Task: estimate the r2SCAN shifted to the HSE06 gap result for RbK2YV2O8 in P-3m1.
Answer: refractive index at long wavelengths 1.82, electronic permittivity 3.31, refractive index at 589 nm 1.86, birefringence at long wavelengths 0.067, birefringence at 589 nm 0.071 and Abbe number 30

Q: What does r2SCAN shifted to the HSE06 gap give for monoclinic SrRh(PO$_{4}$)$_{2}$ in C2/m?
A: The refractive index at long wavelengths is 2.08, the electronic permittivity is 4.31, the refractive index at 589 nm is 2.48, the birefringence at long wavelengths is 0.388, the birefringence at 589 nm is 1.142 and the onset of direct absorption at 1 per μm is 1.58 eV.

Q: What does r2SCAN+rVV10 shifted to the HSE06 gap give for monoclinic Tl$_{3}$Y$_{2}$PuTe$_{6}$ in C2/m?
A: The refractive index at long wavelengths is 2.92, the electronic permittivity is 8.52, the refractive index at 589 nm is 3.21, the birefringence at long wavelengths is 0.025, the birefringence at 589 nm is 0.072 and the onset of direct absorption at 1 per μm is 1.48 eV.

Q: What does r2SCAN+U+rVV10 shifted to the HSE06 gap give for CsTlMn2Cl6 in C2/c?
A: The refractive index at long wavelengths is 1.76, the electronic permittivity is 3.10, the refractive index at 589 nm is 1.79, the birefringence at long wavelengths is 0.032, the birefringence at 589 nm is 0.034 and the Abbe number is 31.

Q: What does r2SCAN shifted to the HSE06 gap give for tetragonal La$_{2}$Zn$_{2}$SbAsO$_{2}$ in P4mm?
A: The refractive index at long wavelengths is 3.09, the electronic permittivity is 9.53, the refractive index at 589 nm is 3.55, the birefringence at long wavelengths is 0.181, the birefringence at 589 nm is 0.352 and the onset of direct absorption at 1 per μm is 2.19 eV.

Task: estimate the r2SCAN shifted to the HSE06 gap result for trigonal RbKRhF$_{6}$ in P3m1.
Answer: refractive index at long wavelengths 1.62, electronic permittivity 2.63, refractive index at 589 nm 1.68, birefringence at long wavelengths 0.039, birefringence at 589 nm 0.079 and onset of direct absorption at 1 per μm 2.38 eV

Task: estimate the r2SCAN shifted to the HSE06 gap result for monoclinic DySnF$_{7}$ in P2$_{1}$.
Answer: refractive index at long wavelengths 1.45, electronic permittivity 2.11, refractive index at 589 nm 1.46, birefringence at long wavelengths 0.014, birefringence at 589 nm 0.015 and Abbe number 91

Q: What does r2SCAN+U+rVV10 shifted to the HSE06 gap give for monoclinic KCoVCl$_{6}$ in C2?
A: The refractive index at long wavelengths is 1.75, the electronic permittivity is 3.07, the refractive index at 589 nm is 1.79, the birefringence at long wavelengths is 0.040, the birefringence at 589 nm is 0.049 and the Abbe number is 27.